Simulation summary

Ag$_8$Cu (space group P$\bar{1}$, #2), (001) face, 12.2 Å thick film | HSE06 (remark: doubtful: it includes the strain energy of another functional's geometry) | surface formation energy 0.92 J m⁻²
Hf$_2$Ge (space group I4/mcm, #140), (101) face, 10.2 Å thick film | HSE06 (remark: doubtful: it includes the strain energy of another functional's geometry) | surface formation energy 2.18 J m⁻²